First-principles data

| formula | space group | method | formation energy [eV/atom] |
|---|---|---|---|
| NaGdTiO4 | P-421m, No. 113 | r²SCAN | -3.23 |